With SCAN, we obtain for SnZrO3 [Pm-3m] (on the lattice of PbZrO3) an electron effective mass of 0.26 mₑ.
Calculations on HfZr2SiO8 [P2/m] (on the lattice of HfZr2TiO8) with RPBE yield an electron effective mass of 0.92 mₑ.
With GGA-PBE, we obtain for ZrTi3O8 (zirconium titanium oxide) [C222, #21] an electron effective mass of 0.69 mₑ.
With GGA-PBEsol, we obtain for Ge5SiN8 [R-3m] (-3.6% uniaxial strain along [1-100], other dimensions held) an electron effective mass of 0.36 mₑ.
Calculations on NaInF4 (sodium indium fluoride) [R-3m, #166] with DFT-LDA yield an electron effective mass of 0.52 mₑ.
Calculations on HfNF [F-43m, #216] with r²SCAN yield an electron effective mass of 1.16 mₑ.
Calculations on Zn2AsBr [P2] (-1.6% biaxial strain in the (001) plane) with PBE+D3(BJ) (remark: doubtful: the gap is so narrow that the bands may be inverted) yield an electron effective mass of 0.39 mₑ.
With MS2, we obtain for InAl2GaPAs3 [Pm] (+1.5% biaxial strain in the (001) plane) (remark: doubtful) an electron effective mass of 0.18 mₑ.
Calculations on a two-dimensional (2D) nanosheet of Sn3GeSSe7 with GGA-PBEsol (remark: doubtful) yield an electron effective mass of 0.35 mₑ.
Calculations on Ti5SiN8 [R-3m] with GGA-PBE yield an electron effective mass of 0.37 mₑ.
Calculations on TlGaSeTe [Fmmm] with GGA-PBE (remark: doubtful: the gap is so narrow that the bands may be inverted) yield an electron effective mass of 0.49 mₑ.
With GGA-PBE, we obtain for anti-CdCl2-type Cs2O [R-3m] an electron effective mass of 0.44 mₑ.
With DFT-LDA, we obtain for Mo2S2SeTe [P3m1, #156] ((0001) in-plane biaxial strain of -1.2%) an electron effective mass of 0.61 mₑ.
Calculations on alpha-NaAlO2 (uniaxial strain ∥ [1-100]: +1%, transverse dimensions constant) with GGA-PBEsol yield an electron effective mass of 0.39 mₑ.
Calculations on Cs2PtI6 (cesium platinum iodide) [Fm-3m, #225] (constrained to the Rb2PtI6 lattice) with GGA-PBE yield an electron effective mass of 0.38 mₑ.
With GGA-PBEsol, we obtain for Tl3BrI2 [P4/mmm, #123] an electron effective mass of 0.28 mₑ.
Calculations on InGa2Al2N5 (indium gallium aluminum nitride) [Cm, #8] with DFT-LDA yield an electron effective mass of 0.22 mₑ.
With GGA-PBE, we obtain for Mg3ZnSe4 [R-3m] an electron effective mass of 0.26 mₑ.
With PBE+U, we obtain for In3GaO6 [R3] an electron effective mass of 0.17 mₑ.
With rev-vdW-DF2, we obtain for Sn3GeO4 [Cm, #8] an electron effective mass of 0.34 mₑ.
In the lab, Si3N4 (amorphous) shows an electron mass of 0.5 m_e (film, approximate value). Calculations on gamma-Si3N4 [Fd-3m] with GGA-PBE yield an electron effective mass of 0.39 mₑ.
With mBJ, we obtain for w-BN [P6_3mc, #186] ((0001) in-plane biaxial strain of -0.75%) an electron effective mass of 0.44 mₑ.
Calculations on GeSi7 [R3m] with GFN1-xTB (tight binding) yield an electron effective mass of 0.34 mₑ.
With GGA-PBE, we obtain for ZnIn2SiO6 [R-3, #148] ((0001) in-plane biaxial strain of +1%) an electron effective mass of 0.20 mₑ.
Experiment gives SnS (Pnma) an electron mass of 0.45 m_e (density-of-states, approximate). With rev-vdW-DF2, we obtain for beta-SnS an electron effective mass of 0.20 mₑ.
With r²SCAN, we obtain for Sc5In2N7 (scandium indium nitride) [R-3m, #166] ((0001) in-plane biaxial strain of +1.5%) an electron effective mass of 0.55 mₑ.
With GGA-PBE, we obtain for NaLaSn2O6 (sodium lanthanum tin oxide) [P4/mmm, #123] an electron effective mass of 0.20 mₑ.
With GLLB-SC, we obtain for Ge3SiO8 [C2/m] (-2.4% uniaxial strain along [001]) an electron effective mass of 0.34 mₑ.
Calculations on WMo3S4Se4 [Pm, #6] ((001) in-plane biaxial strain of -2%) with PBE+D3(BJ) (remark: doubtful) yield an electron effective mass of 0.63 mₑ.
With r2SCAN+D3(BJ), we obtain for LaYO3 (lanthanum yttrium oxide) [P-3m1, #164] ((0001) in-plane biaxial strain of -1.6%) (remark: doubtful) an electron effective mass of 1.09 mₑ.
Calculations on W4Se7Te [Cm] (-2.4% biaxial strain in the (100) plane) with GFN1-xTB (tight binding) (remark: doubtful) yield an electron effective mass of 0.45 mₑ.
In the lab, unstrained AlSb (F-43m) shows an electron mass of 0.3 m_e (mean value). With GGA-PBEsol, we obtain for wurtzite AlSb [P63mc] (-4.5% biaxial strain in the (0001) plane) an electron effective mass of 0.27 mₑ.